Simulation summary

single Ru adatom at an A step (with a square microfacet), with Cu in every third site of its edge, of Ru(0001) | GGA-PBEsol (remark: the added element's arrangement is assumed) | shortest distance to an Ru atom at the bottom of the step 2.44 Å | net Bader charge at the bottom of the step -0.04 e | Hirshfeld local magnetic moment magnitude at the bottom of the step 0.00 μB
layer of surface-bound N(CH3)2 on (021)-oriented ZrSi2 with silicon termination (unit cell with c < a < b), 0.92 nm² cell | optB88-vdW//rev-vdW-DF2 (remark: not checked against measurements; the surface itself rearranges; a forced packing, past saturation) | average formation energy ΔE_form per adsorbed species at 6.6 adsorbates/nm², with gaseous CH4, NH3 and H2 as references 1.74 eV
bare buckled-dimer Si(100), p(2×2) cell, following HCl adsorption to 5.1 × 10¹⁴ molecules cm⁻², removal of one surface atom as SiHCl(g), 1.18 nm² cell | r²SCAN+rVV10 (remark: not checked against measurements; a rebuilt layer, which a real surface needn't reach; an upper bound) | E_removal (easiest site found, any ligands from the surface) 4.22 eV
added indium atom in amorphous SiO2 with OH/Si = 1/6, Fermi level at mid-gap | r²SCAN (remark: not checked against measurements; the glass is a bond-switching model) | ground-state charge state 1 e
amorphous SiO2 with 4.1 OH per nm², reaction Ru(chd)(CO)3 → Ru(chd)(CO)2* + CO (Ru(chd)(CO)3 = tricarbonyl(1,3-cyclohexadiene)ruthenium) at a full inhibitor layer of (dimethylamino)trimethylsilane (bound by SiMe3(NMe2) + H* → SiC3H9* + C2H7N; 2.8 per nm²), 1.45 nm² cell | ωB97M-V//r²SCAN+rVV10 (remark: not checked against measurements; a product has no bond to the surface, and might desorb; one patch of a glass that a learned potential made; the slab has a lower form) | reaction energy including product desorption, relative to the separated reactants 1.04 eV
La-doped polar orthorhombic ZrO2 (Pca2₁) with La on 6.25% of cation sites and charge-compensating vacancies on 1.56% of O sites, stress-free, one quasi-random Zr30La2O63 cell | HSE (remark: not checked against measurements) | bulk modulus (Voigt–Reuss–Hill average) 191 GPa | VRH shear modulus 95 GPa
low-density a-InGaZnO4 (ρ = 5.24 g/cm³), In atom (bonded to 4 O and 1 H; to 5 O without the defect; 2.09 Å from the defect) at interstitial H (charge -1; as H on metal; nearest metals In at 1.9 Å, In at 2.1 Å, Ga at 3.1 Å, Ga at 3.1 Å and Zn at 3.4 Å) | r²SCAN (remark: such values missed their lab check, which had only other elements; a learned potential made the glass; usually not the lowest form at this charge) | ¹¹⁵In NQCC (C_Q) -227 MHz | EFG asymmetry parameter η 0.68
polar o-phase (Pca21) ZrO2 (100) film with 6 layers of metal ions and vacuum on both sides, polar axis c, with 1 H2O taken up on each face per 26 Å² cell | LDA on r²SCAN+rVV10 geometries (remark: not checked against measurements; sensitive to the arrangement of H) | unsigned vacuum potential jump ΔV_vac between opposite faces 0.00 eV
the gas-phase reaction CoCp(CO)(NCMe) → CoCp(CO) + MeCN, NCMe: acetonitrile | a collision-limit estimate on ωB97M-V//PBE0-D3(BJ) (remark: not checked against measurements; unsure, as CCSD(T) disagrees; a ground state's spin is unsure; at the collision or kT/h limit) | log10 of an upper bound on the high-pressure rate constant in s⁻¹ at 200 °C 13.0 | log10 of an upper bound on the high-pressure rate constant in s⁻¹ at 300 °C 13.1 | log10 of an upper bound on the high-pressure rate constant in s⁻¹ at 400 °C 13.1
isolated Sb⁰–Re⁰ atom pair, lowest electronic state found, spin-unrestricted | scalar-relativistic CCSD(T) (remark: unlike r2SCAN's) | number of spin-up minus spin-down electrons with the atoms 0.45 Å apart 2 | number of spin-up minus spin-down electrons with the atoms 1.8 Å apart 2
a-In-Ga-O (In:Ga = 3:1) containing an H_i defect, mean over 21 sites with 2 In around the site, Fermi level at the conduction band minimum, against ½H2 | HSE (remark: a learned potential made the glass; not checked against measurements; some of its traps are shallow in r2SCAN, and may ionise in a larger cell) | E_f (q = -1, hydride only at q = -1) 1.51 eV
Mo(CO)6 adsorbed on Mo(110) precovered with 9.1 O per nm², 1.75 nm² cell | r²SCAN+rVV10//rev-vdW-DF2 (remark: the same calculation in rev-vdW-DF2 missed its lab check on clean surfaces) | adsorption energy, with more negative values meaning stronger binding -3.83 eV | ΔΔE_ads vs. clean surface (positive = weaker binding) 1.43 eV
3C-SiC, Cl in an interstitial position (Cl_i), charge +1 | PBEsol (partly with r²SCAN force constants) + T-matrix (remark: not checked against measurements; the defect's scattering is probably a little low; a weak resonance can come from the cell's size; from a small supercell, whose images affect the defect strongly) | phonon-scattering resonance frequency f_res 4.4 THz
WSi2 (tungsten silicide) in I4/mmm, randomly distributed N interstitials, 5.8 per 100 lattice sites | GGA-PBEsol | minimum N–N nearest-neighbor distance 2.42 Å | smallest separation between any nitrogen atom and its nearest tungsten neighbour 1.96 Å | smallest separation between any nitrogen atom and its nearest silicon neighbour 1.72 Å | minimum W–W nearest-neighbor distance 2.94 Å | smallest separation between any tungsten atom and its nearest silicon neighbour 2.36 Å | minimum Si–Si nearest-neighbor distance 2.38 Å
gaseous SiHEt2, name: diethylhydridosilicon | CCSD(T)//ωB97X-D3(BJ) (remark: not checked against measurements) | vertical ionization energy 7.50 eV | IP_ad 6.54 eV | vertical electron affinity (VEA) 0.50 eV | negative-ion vertical detachment energy 1.56 eV
ZrCp(NMe2)3 adsorbed on bare monoclinic HfO2(-111), coverage 0.76 per nm², intact | ωB97M-V//r²SCAN+rVV10 (remark: not checked against measurements) | Ead (negative values indicate attraction to the surface) -3.52 eV